First-principles data

When orthorhombic W₃MoO₁₂ [Pmm2] (-4.5% (001) biaxial strain, out-of-plane dimension fixed) is calculated with PBEsol (remark: doubtful: the gap is so narrow that the bands may be inverted), the mean electron effective mass is 0.23 electron masses.